Simulation summary

wurtzite aluminium nitride, Si(Al)–Ti(Al), charge +1, spin 1/2, about C1 symmetry, nucleus: Al with 4 N at 1.88 to 1.89 Å, 3.14 Å from the atom with the most spin; DFT-HSE06 (remark: the isotropic part lacks core polarization); ²⁷Al isotropic hyperfine coupling constant 9.59 MHz; ²⁷Al dipolar hyperfine coupling b (A_∥ = a_iso + 2b) 0.88 MHz